Formula; System; Theory; Remark; Quadrupole coupling C_Q of ¹⁷O [MHz]; Field-gradient asymmetry η
amorphous InGaZnO4 of low density (5.53 g/cm³); "O atom (bonded to 1 In, 1 Ga and 1 Zn; to 1 In, 1 Ga and 2 Zn without the defect; 2.23 Å from the defect) at an O vacancy (charge 0; the missing O was bonded to 1 In, 2 Ga and 1 Zn; nearest metals Ga at 1.7 Å, Zn at 1.8 Å, In at 2.4 Å, Ga at 2.5 Å and Ga at 3.4 Å)"; DFT-r2SCAN; "such values missed their lab check; a learned potential made the glass"; 5.00; 0.86